DFT results

Hf2TiZrO8 (space group I-4); GGA-PBEsol (remark: doubtful: the cell and its end members may not have kept one structure); mixing enthalpy with respect to I-42m Hf3ZrO8 and I-42m Ti3ZrO8: -23.53 meV atom⁻¹